B₃Mn₂ in P6₃/mmc, No. 194 by hybrid DFT (HSE06) (remark: without LO-TO splitting) => highest phonon wavenumber at q = 0 (without LO–TO splitting) 854 cm^-1